Computed values

compound  space group  method  volume [Å³/atom]
trigonal In$_4$P$_3$Sb  P3m1, trigonal  r2SCAN  28